Simulation summary

| compound | symmetry | system | method | remark | result |
|---|---|---|---|---|---|
| Ca₂SbO₃(OH)₃ | Pmn2₁ | - | r2SCAN | - | ε(0) 8.8 |
| Cs₂KBi | P6₃/mmc | - | HSE06 | - | computed bandgap 0.49 eV |
| RuSb₂Te | P2₁/c | - | r2SCAN | - | formation energy per atom -0.31 eV/atom |
| RhTaO4 | I41md | - | r2SCAN | without LO-TO splitting | highest phonon wavenumber at q = 0 (without LO–TO splitting) 837 1/cm |
| Ti₂CSb₂ | R3̄m | - | r2SCAN+rVV10 | - | density ρ 6.34 g/cc; energy above the convex hull of competing phases 121 meV atom⁻¹; cohesive energy E_c 5.18 eV/atom; density of states at the Fermi level 0.54 per eV per atom |
| Ru₃Rh₃Ge₈ | I4̄ | - | r2SCAN | - | energy above the convex hull of competing phases 38 meV atom⁻¹; density of states at the Fermi level 0.41 per eV per atom |
| Ge2TeSe | R3m | temperature: 600, bands: hse06, carriers: holes, doping: 19 | derived from strained cells' stresses (r2SCAN+rVV10) | - | longitudinal sound velocity 3.6 km s⁻¹ |
| MgSb₂O₆ | P4₂/mnm | - | r2SCAN | - | m_e* 0.31 m₀ |